First-principles data

According to DD-PBE0 on HSE06 geometries, the (C_{Si}–H_{i}) defect complex in diamond cubic elemental silicon (charge 0, spin 1/2, about C3v symmetry, nucleus: Si with 4 Si at 2.35 to 2.36 Å, 5.68 Å from the atom with the most spin, mean of 3 alike) (remark: the isotropic part lacks core polarization) has a ²⁹Si a_iso of -24.7 MHz and a b(²⁹Si) (A∥ = a + 2b) of -2.30 MHz.
According to r²SCAN on HSE06 geometries, the point defect Ni_{i} in 4H-carborundum (4H polytype, charge +2, spin 1, about C3v symmetry, nucleus: Si with 4 C at 1.79 to 1.98 Å and 1 Ni at 2.15 Å, 2.15 Å from the atom with the most spin, mean of 3 alike) (remark: the isotropic part lacks core polarization) has a ²⁹Si a_iso of -1.07 MHz and a b(²⁹Si) (A∥ = a + 2b) of 0.91 MHz.
According to DD-PBE0 on HSE06 geometries, the point defect Mg_{Si} in beta-trisilicon tetranitride (charge -1, spin 1/2, about Cs symmetry, nucleus: Si with 4 N at 1.72 to 1.74 Å, 1.74 Å from the atom with the most spin, mean of 2 alike) (remark: the isotropic part lacks core polarization) has a ²⁹Si a_iso of 28.5 MHz and a b(²⁹Si) (A∥ = a + 2b) of 0.34 MHz.
At the HSE06 level, the point defect Pt_{i} in alpha-quartz silicon dioxide [P3221, trigonal] (charge +1, spin 1/2, about C2 symmetry, nucleus: Si with 4 O at 1.60 to 1.64 Å, 3.28 Å from the atom with the most spin, mean of 2 alike) (remark: the isotropic part lacks core polarization) shows a ²⁹Si a_iso of 2.14 MHz and a b(²⁹Si) (A∥ = a + 2b) of -0.35 MHz.